Simulation summary

We ran PET-OMat-S (machine-learned potential) on Bi3CsMg4 [#123] and found that its elastic stiffness c44 is 8.05 GPa, its ν (Hill average) is 0.268, its isotropic aggregate VP is 2.560 km/s, its transverse acoustic velocity vT in polycrystalline form is 1.441 km/s and its ΘD (elastic) is 146.1 K.
We ran DFT-PBEsol on Ba3SrO4 [Cmmm] and found that its E_form is -2.7 eV per atom.
When CrCuGa2Ir2Ti2 [#42] is calculated with BEEF-vdW (remark: doubtful: it includes the strain energy of another functional's geometry), the total energy with respect to the P-4m2 configuration with 100% unlike-atom pairs is 69.33 meV per atom.
We ran DFT-r2SCAN on AsGa5P2Sb2 [#119] ((001) biaxial strain, ε = -1%) and found that its electron effective mass is 0.07 mₑ.
We ran r²SCAN+D3(BJ) on VOF2 [Imm2] (spins up-down-up-down) and found that its magnetization M is 0.0 μB per atom.
We ran DFT-PBEsol on C6HfSi2Ta3 [#156] and found that its atomic volume is 13 Å3/atom.
We ran PBEsol+DMFT on Cr3N6NbZr2 [#156] and found that its max. long-lived d moment (PM state) is 2.458 Bohr magnetons and its maximum equal-time d-shell moment is 2.793 Bohr magnetons.
We ran DFT-r2SCAN on CoRu5Sn6 [#12] ((001) biaxial strain, ε = +2.4%) (remark: doubtful: the cells may be in different spin or electronic states, so their differences needn't come from the stated change) and found that its density of electronic states g(E) within roughly 0.4 eV on either side of the Fermi level is 0.584 states/eV per atom and its spin polarisation near the Fermi level is -41.87 %.
We ran DFT-PBEsol on PdNi2 [P-3m1] (+0.75% biaxial strain in the (0001) plane) and found that its calculated bandgap energy is 0.0 eV.
We ran rev-vdW-DF2 on Nb2GeSe2 [R-3m] and found that its density of electronic states g(E) within roughly 0.2 eV on either side of the Fermi level is 0.571 states/eV per atom.
We ran SevenNet-l3i5 (machine-learned potential) on BHf2Pt6 [#225] and found that its elastic stiffness c11 is 271.6 GPa, its elastic stiffness c12 is 196.6 GPa and its elastic stiffness c44 is -35.30 GPa.
We ran rVV10 on BiSbSeTe2 [#160] and found that its atomic volume is 33 Å3/atom.
We ran DFT-PBEsol on GeHf2O8Sn [#65] (lattice parameters set to Hf2TiGeO8 values) and found that its calculated bandgap energy is 2.2 eV.
When Cu4HfZrSe6 [Pm] (+1.6% uniaxial strain along [010]) is calculated with r²SCAN+D3(BJ), the lattice parameter a is 6.918 angstrom, the b-axis lattice constant is 3.817 angstrom, the c lattice constant is 9.927 angstrom, the volumetric mass density is 6.436 g/cm3, the average nearest-neighbor distance ⟨dNN⟩ is 2.467 angstrom and the min. Se–1NN distance is 2.445 angstrom.
When Ge2IrY [#63] is calculated with DFT-PBEsol, the atomic volume is 19 Å3/atom.
When Ca4Se3 [R-3m] is calculated with DFT-r2SCAN, the elastic stiffness c33 is 78.66 GPa, the elastic stiffness c44 is 21.62 GPa, the ν (Hill average) is 0.245, the isotropic aggregate VP is 4.750 km/s, the transverse acoustic velocity vT in polycrystalline form is 2.760 km/s and the ΘD (elastic) is 296.8 K.